Calculated properties

According to r2SCAN+rVV10, monoclinic In5CsS8 in C2/m has a mean longitudinal optical phonon energy ħω_LO of 25 meV and a zero-frequency permittivity ε(0) used in polaron modelling of 21.6.
According to r2SCAN+rVV10, trigonal SnTi2O6 in P-31m has a mean longitudinal optical phonon energy ħω_LO of 84 meV.